Simulation summary

| crystal | space group | case | theory | remark | result |
|---|---|---|---|---|---|
| reduced-density amorphous InGaZnO$_4$ (ρ = 5.53 g cm⁻³) | - | In atom (bonded to 6 O at 2.09 to 2.52 Å), melt-quench model no. 6, without defects | HSE06 on r²SCAN geometries | such values missed their lab check, which had only other elements; a learned potential made the glass | quadrupole coupling C_Q of ¹¹⁵In 236 MHz |
| m-HfO$_2$ (110) slab in vacuum (P21/c, 8 cation layers) | - | HF coverage of 1 per 38 Å² on each side | r²SCAN on r²SCAN+rVV10 geometries | not checked against measurements | surface energy (mean of both faces, relative to the crystal and free HF at 0 K) 0.57 J/m²; energy relative to the bulk monoclinic (P21/c) phase and free HF at 0 K 169.1 meV per cation; energy change from the bare film (per HF taken up, negative if favorable) -2.577 eV |
| amorphous In-Ga-Zn-O (In:Ga:Zn = 1:3:6) | - | H atom (neighbours Zn at 1.70 Å (which has 3 O), Zn at 1.71 Å (3 O); nearest O at 2.73 and 2.79 Å) at an O vacancy holding one H (charge 0; as H on metal; the missing O was bonded to 4 Zn; nearest metals Zn at 2.0 Å, Zn at 2.0 Å, Zn at 2.0 Å, Zn at 2.2 Å and Zn at 3.2 Å) | HSE06 on r²SCAN geometries | a learned potential made the glass; it may ionize in a larger cell; this form is never the stable one in HSE06 | net s spin on the atom (in its PAW sphere) 0.026 electrons |
| interstitial H in amorphous In-Ga-Zn oxide (In:Ga:Zn = 4:2:3) | - | 168-atom sample no. 1 | HISS + transition-state theory with r²SCAN prefactors | a learned potential made the glass; the activation energy is too high, to judge by measurements; the highest saddle's energy is only estimated | activation energy of the defect's diffusivity (charge +1, 100 to 400 °C) 1.67 eV; log10 of the diffusivity's Arrhenius prefactor in cm²/s (charge +1, 100 to 400 °C) -0.2 |
| α-cristobalite SiO$_2$(101) slab bearing 4.9 single silanols (≡Si-OH) per square nanometer of surface | - | band of the C-C stretch of CH bonded to two C (mixed with the bend of CH bonded to two C; skeletal bend at Si bonded to C and three O; the 3rd highest in wavenumber of 4 such; one mode per cell) at the reacting site after the step O-H* + SiPh(OMe)3 → O-SiPh(OMe)2* + MeOH, cell covering 1.6 square nanometres | r²SCAN+rVV10 | not checked against measurements; the product may have lower forms | infrared intensity (per cell, field normal to the surface) 0.7 km/mol |
| Hf-site Al at the (011) head-to-tail 90° domain boundary in ferroelectric Pca21 HfO$_2$ | - | b↔c twin, twin operation (a,c,b), charge state -1, defect at (0, 0, 0) in the nonpolar parent cell, wall area 74 Å² per defect, O atoms remain in their cation tetrahedra during wall motion | LDA on r²SCAN+rVV10 geometries | not checked against measurements; the periodic cell distorts the wall's potential step; the wall slides freely from some places; uncorrected for its images' field, which can attract the wall | barrier for the wall to step through the defect (easier direction) 0.007 eV; barrier for the wall to step through the defect (harder direction) 0.260 eV; highest overall climb for the wall to pass the defect (easier direction) 0.394 eV; highest overall climb for the wall to pass the defect (harder direction) 0.433 eV |
| bare tungsten(110) | - | reaction [CHO2]* + HfCp(NMe2)3 → NMe2* + [CHO2]Hf(C5H5)(NMe2)2* (HfCp(NMe2)3 = (cyclopentadienyl)tris(dimethylamido)hafnium) at a full inhibitor layer of HCOOH (bound by HCOOH → CHO2* + ½ H2; 7.4 per nm²), less one molecule per cell,, cell footprint 1.48 nm² | r²SCAN+rVV10 | not checked against measurements; an unconfirmed saddle | transition-state energy (relative to the separated reactants) 1.64 eV; activation barrier (from the adsorbed state) 2.68 eV |
| the reaction acac* + HCOOH* → Hacac* + HCOO* on Rh(111) | - | Hacac: acetylacetone (enol), acac: acetylacetonate | rev-vdW-DF2 | - | O-H distance in the transition state (breaking bond) 1.19 Å; O-H distance in the transition state (forming bond) 1.26 Å; magnitude of the transition state's imaginary frequency (rigid slab) 561 cm-1; net Bader charge on the adsorbate in the transition state -0.88 e; zero-point correction to the forward barrier -0.07 eV |
| AlN | P6$_3$mc | WZ structure, constant hydrostatic P = 4 GPa, tension ∥ [0001], other σ$_{ij}$ relaxed, σ and ε referenced to the hydrostatic state at P | r2SCAN meta-GGA | - | lowest phonon frequency (over a small supercell's wavevectors without the translations, negative if imaginary, at 15% tensile strain) 4.72 THz |
| an O vacancy near the interface of amorphous HfO2 on amorphous InGaZnO4 | - | 5.7 Å into the amorphous HfO2 from interface 1, total charge +2, reaction: H in the O vacancy + H on a nearby anion → the vacancy + H2 | HISS + transition-state theory with a kT/h prefactor | one path at one site in one model; the products have a lower arrangement; not checked against measurements | log10 of the zero-point-corrected reverse rate per second (at 125 °C) 10.1; log10 of the zero-point-corrected reverse rate per second (at 400 °C) 11.5 |
| 4H-SiC | P63mc | N migration by the vacancy mechanism, path: the lowest for long-range travel within one plane, on C's site, paired with a vacancy of C, charge -1 | HSE06 hybrid DFT | not checked against measurements | migration barrier 3.85 eV |
| OH-terminated amorphous TiO$_2$ (4.1 OH nm⁻²) | - | reaction O-H* + HfCl4 → O-HfCl3* + HCl at a full inhibitor layer of butylphosphonic acid (bound by BuPO3H2 + OH* → PC4H10O3* + H2O; 3.4 per nm²), cell footprint 1.46 nm² | HSE06-D3(BJ)//r²SCAN+rVV10 | not checked against measurements; a surface atom is drawn up, over an unknown barrier; one patch of a glass that a learned potential made; other bonds change too | reaction energy (from the separated reactants to the separated products) 0.85 eV |
| ordered GeSe$_{0.75}$S$_{0.25}$ | P$\bar{1}$ | chlorine in an interstitial position (Cl$_{\mathrm{i}}$), atomically ordered alloy | G₀W₀@r²SCAN + r²SCAN+rVV10 relaxation energies | a lower state may be missing; not converged with the cell's size; not checked against measurements | transition level above valence band (+1/-1) 0.72 eV |
| alpha-Al$_2$O$_3$ | R$\bar{3}$c | substitutional antimony impurity at the aluminum site (SbAl), charge +1, spin 1/2, about C3 symmetry, nucleus: Al with 6 O at 1.83 to 2.03 Å, 2.86 Å from the atom with the most spin | PBEsol on HSE06 geometries | this charge is never the stable one | quadrupole coupling eQVzz/h of ²⁷Al 4.54 MHz; net spin on the atom (in its Voronoi cell) -0.001 electrons |
| gas-phase dissociative electron attachment e⁻ + SbH2(OMe) → SbH2 + OCH3⁻ | - | - | r²SCAN-D4//ωB97X-D3(BJ) | not checked against measurements | thermochemical threshold energy at 0 K 1.11 eV |
| tetragonal perovskite PbTiO$_3$ | - | chromium in an interstitial position (Cr$_{\mathrm{i}}$) | HSE06 hybrid DFT | - | distance from the Cr atom to its nearest neighbour, O (charge +6) 1.73 Å; distance from the Cr atom to its nearest neighbour, O (charge +3) 1.89 Å; distance from the Cr atom to its nearest neighbour, O (charge +2) 1.93 Å; distance from the Cr atom to its nearest neighbour, O (charge +1) 1.95 Å; distance from the Cr atom to its nearest neighbour, O (charge 0) 1.95 Å |
| zinc-blende GaAs | F-43m | Re on Ga's site, neutral, 1e20 defects/cm³ | r²SCAN + T-matrix and Boltzmann transport | this method missed its lab check | lattice thermal conductivity at 200 K 42.4 W/(m K); lattice thermal conductivity at 400 K 23.1 W/(m K); lattice thermal conductivity at 600 K 15.7 W/(m K) |
| amorphous Ta2O5 with 4.7 OH per nm² | - | reaction O-H* + Ru(EtCp)2 → O-Ru(EtCp)* + EtCpH (Ru(EtCp)2 = bis(ethylcyclopentadienyl)ruthenium) at a full inhibitor layer of (dimethylamino)trimethylsilane (bound by SiMe3(NMe2) + H* → SiC3H9* + C2H7N; 3.9 per nm²), 1.27 nm² cell, gas at 10 Pa | transition-state theory on rev-vdW-DF2//r²SCAN+rVV10 | not checked against measurements; crowded by its periodic images; from a constrained structure, not a true saddle; one patch of a glass that a learned potential made; the slab has a lower form; with estimated vibrations | log10 of the rate constant of the reaction from the adsorbed state in s⁻¹ (250 °C) -54.0 |
| clean NiSi(010) surface (indexed in Pnma with b as the shortest axis) | - | C atom (bonded to H and 2 C, and to Si of the surface) of intact adsorbed pyridine, at a coverage of 0.89/nm² | r²SCAN on r²SCAN+rVV10 geometries | the thin slab distorts; the surface is metastable, as it has a lower form | Bader charge of C (ground state) -0.21 e; Bader charge of C (with the core hole, counting its charge) -1.37 e; adsorbate's gain of Bader electrons with the core hole (which overstates the charge transfer) 0.67 |
| reaction CuI* + H* → Cu* + HI* on Al-terminated θ-CuAl2(001) | - | - | harmonic transition-state theory on r²SCAN+rVV10//rev-vdW-DF2 | the same calculation in rev-vdW-DF2 missed its lab check on barriers; the surface itself rearranges; a lower path, on which other bonds change too, may exist; only an estimate, as no saddle converged | log10 of the backward rate constant in s⁻¹ (300 °C, per site at unit coverages) 9.8 |
| the reaction TaH3Cp2* → TaH3(Cp)* + (Cp)* on Si-terminated TaSi2(10-12) | - | - | RPBE//rev-vdW-DF2 | this method puts whole depositions too far uphill; the surface itself rearranges | reaction energy (each species adsorbed separately) -0.68 eV |
| fifth transition state in the aqueous cleavage of the Si-O bond of Si(NH2)2(OH)-OSiH3 (a cluster model of silicon oxynitride) by HF | - | 3 further explicit waters, etchant at 1 mol/L, associative path; at this point: Si-O breaks | B3LYP-D4/C-PCM | - | Si-O distance (bond to the leaving group) 2.862 Å; magnitude of the imaginary frequency 84 cm-1 |
| beta-Ga2O3 | C2/m | C on O's site next to N on O's site, in its lowest form at each charge | DD-r²SCAN | not checked against measurements | lowest principal value of the elastic dipole (positive if it expands the crystal) (charge +3, Fermi level at the valence band top) 3.2 eV; middle principal value of the elastic dipole (positive if it expands the crystal) (charge +3, Fermi level at the valence band top) 14.3 eV; highest principal value of the elastic dipole (positive if it expands the crystal) (charge +3, Fermi level at the valence band top) 22.2 eV |
| amorphous indium-zinc oxide (1:3 In:Zn) | - | O atom (bonded to 4 Zn; 3.12 Å from the defect) at an O vacancy holding one H (charge -1; as H on metal; the missing O was bonded to 1 In and 3 Zn; nearest metals Zn at 1.5 Å, Zn at 1.8 Å, In at 2.0 Å, Zn at 2.5 Å and Zn at 3.1 Å) | LAK on r²SCAN geometries | such values missed their lab check; a learned potential made the glass; it may ionize in a larger cell; metals trap two of the electrons, and in HSE06 such forms are almost never as stable as charge +1 | quadrupole coupling C_Q of ¹⁷O -1.84 MHz |
| zero-bias MIM junction of FE Hf$_{0.5}$Zr$_{0.5}$O$_2$(001) (Pca2_1) with Ni(110) on both sides | - | 8 cation planes thick, ordered alloy, fcc Ni strained to fit the film, abrupt single-domain model, polarization counted from cubic fluorite, at the interface that the polarization points away from | r²SCAN+rVV10 | not checked against measurements | distance from the film's outermost cations to the electrode's first plane 2.66 Å; buckling of the electrode's first plane 0.20 Å; Bader charge of the nearer half of the electrode 2.49 e/nm²; mean magnetic moment in the electrode's first plane 0.86 μB; mean Bader charge of the film's outermost O -1.22 e; greatest height of the film's O beyond its outermost cations 1.52 Å |
| CaPtIn | Pnma | geometry optimized at the r²SCAN level, axis convention b < a < c | LAK | - | mean Fermi velocity 6.70 ×10⁵ m/s |
| SiH2(NEt2)2 adsorbed on Si(110), with one H on each top Si atom | - | coverage 0.60 per nm², intact | r²SCAN+rVV10 | - | net Bader charge on the adsorbate -0.01 e; vacuum level shift on adsorption -0.16 eV |
| HfCp(NMe2)3 adsorbed on hydroxylated wurtzite ZnO(10-10), with 3.0 terminal OH, 3.0 bridging OH and 3.0 H2O per nm² | - | coverage 0.75 × 10¹⁴ cm⁻², molecular state | r²SCAN+rVV10 | at best metastable, as a reacted form is lower in r2SCAN+rVV10 | deformation energy of the surface 0.03 eV; deformation energy of the adsorbate 0.16 eV; interaction energy of the deformed adsorbate and surface -1.17 eV; nonlocal dispersion term of the adsorption energy -0.68 eV |
| bare ruthenium(0001) | - | MoO2Cl2 adsorbed on a full inhibitor layer of aniline (bound by aniline → C6H6N* + ½ H2; 1.9 per nm²), less one molecule per cell,, lateral cell area 1.57 nm², under 10 Pa of gas | transition-state theory on r²SCAN+rVV10 | not checked against measurements; with estimated vibrations | log10 of the equilibrium fractional coverage by the intact molecule, ignoring reactions (400 °C) 0.0 |
| O-modified Cl:Si$_{0.5}$Ge$_{0.5}$(100)-(2×1) (1.6 O adsorbed per nm², initially one Cl per dimer atom) | - | removal of one surface atom as SiCl(g), simulation cell with a 1.23 nm² cross-section parallel to the surface | r²SCAN+rVV10 | not checked against measurements; a rebuilt layer, which a real surface needn't reach; an upper bound; one random arrangement of the alloy | removal energy (at the easiest site found, with any ligands taken from the surface) 7.35 eV |
| gas-phase reaction MnCp(CO)2(NH3) → MnCp(CO)(NH3) + CO | - | - | a collision-limit estimate on r²SCAN-D4//PBE0-D3(BJ) | not checked against measurements; a ground state's spin is unsure | log10 of an upper bound on the high-pressure rate constant in s⁻¹ (200 °C) -3.0; log10 of an upper bound on the high-pressure rate constant in s⁻¹ (300 °C) 0.9; log10 of an upper bound on the high-pressure rate constant in s⁻¹ (400 °C) 3.6 |
| polar orthorhombic (Pca21) Hf0.5Zr0.5O2 with Sc on 12.5% of the cation sites and compensating vacancies on 3.12% of the O sites | - | stress-free, one quasi-random Hf14Zr14Sc4O62 cell | r²SCAN+rVV10 | not checked against measurements | mean optical permittivity 4.80 |